{"formula": "Lu2RuNi3", "sg": "R-3m, no. 166", "case": "biaxially strained by -3.6% in the (10-10) plane", "xc": "HSE", "density of states within about 0.2 eV of the Fermi level [states/eV per atom]": 0.639, "energy relative to the unstrained cell [meV/atom]": 26.83, "mean in-plane stress, positive in tension [GPa]": -8.396}
{"formula": "Mo4Ru3Al", "sg": "P4/mmm", "case": "on the lattice of Ta4Ru3Al", "xc": "AM05", "density of states within about 0.2 eV of the Fermi level [states/eV per atom]": 1.036}
{"formula": "Zr3S4Te2", "sg": "P-3m1, no. 164", "xc": "LDA+SOC", "density of states within about 0.2 eV of the Fermi level [states/eV per atom]": 0.272}
{"formula": "CrAu2Pd", "sg": "P4/mmm, no. 123", "xc": "r2SCAN+rVV10", "density of states within about 0.2 eV of the Fermi level [states/eV per atom]": 0.562, "mean Fermi velocity [10⁵ m/s]": 4.074, "spin polarisation near the Fermi level [%]": 78.72, "largest spin moment on one atom [μB]": 3.860}
{"formula": "chromium gallium carbide (Cr2GaC)", "sg": "R3m, no. 160", "xc": "r²SCAN", "density of states within about 0.2 eV of the Fermi level [states/eV per atom]": 0.635, "mean Fermi velocity [10⁵ m/s]": 3.027}
{"formula": "Ba2Al", "sg": "I4/mmm, no. 139", "xc": "HSE", "density of states within about 0.2 eV of the Fermi level [states/eV per atom]": 0.660, "mean Fermi velocity [10⁵ m/s]": 4.887, "shear modulus (Hill average) [GPa]": 10.28, "Young's modulus (Hill average) [GPa]": 24.78, "elastic constant C11 [GPa]": 33.43, "elastic constant C12 [GPa]": 10.68}
{"formula": "Pt5In", "sg": "P-62m", "case": "-0.8% biaxial strain in the (0001) plane", "xc": "r²SCAN", "density of states within about 0.2 eV of the Fermi level [states/eV per atom]": 1.016, "energy relative to the unstrained cell [meV/atom]": 1.925, "mean in-plane stress, positive in tension [GPa]": -2.353}
{"formula": "TiNiSi", "sg": "P4/nmm, no. 129", "xc": "LDA", "density of states within about 0.2 eV of the Fermi level [states/eV per atom]": 0.529}
{"formula": "TaTi3Sb2P2", "sg": "P3m1", "case": "on the lattice of ZrTi3Sb2P2", "xc": "r²SCAN", "density of states within about 0.2 eV of the Fermi level [states/eV per atom]": 0.420}
{"formula": "Ba2NiCu", "sg": "R3m, no. 160", "xc": "optPBE-vdW", "density of states within about 0.2 eV of the Fermi level [states/eV per atom]": 0.999, "mean Fermi velocity [10⁵ m/s]": 2.703}
{"formula": "MgCu4Al", "sg": "F-43m, no. 216", "case": "in the MgCu4In lattice", "xc": "LDA", "density of states within about 0.2 eV of the Fermi level [states/eV per atom]": 0.474}
{"formula": "Sr2Au2GeSi", "sg": "P4mm, no. 99", "xc": "r²SCAN", "density of states within about 0.2 eV of the Fermi level [states/eV per atom]": 0.533, "Drude plasma energy (mean over directions) [eV]": 3.904, "Drude plasma energy (in the basal plane) [eV]": 4.601, "Drude plasma energy (along c) [eV]": 1.838, "resistivity times mean free path, ρλ (mean over directions) [10⁻¹⁶ Ω m²]": 17.23, "resistivity times mean free path, ρλ (in the basal plane) [10⁻¹⁶ Ω m²]": 12.42}
{"formula": "Sc3As2S", "sg": "Immm, no. 71", "case": "at 10 GPa", "xc": "r²SCAN", "density of states within about 0.2 eV of the Fermi level [states/eV per atom]": 0.261}
{"formula": "EuCuGe3", "sg": "I4mm, no. 107", "xc": "HSE12s", "density of states within about 0.2 eV of the Fermi level [states/eV per atom]": 0.199, "spin polarisation near the Fermi level [%]": 8.29, "largest spin moment on one atom [μB]": 7.008}
{"formula": "Mo2CuNi", "sg": "Pmm2, no. 25", "case": "in the Mo2IrNi lattice", "xc": "OFR2", "density of states within about 0.2 eV of the Fermi level [states/eV per atom]": 0.822, "mean Fermi velocity [10⁵ m/s]": 3.044}
{"formula": "TiCuZn", "sg": "P4mm, no. 99", "xc": "r2SCAN+rVV10", "density of states within about 0.2 eV of the Fermi level [states/eV per atom]": 0.880}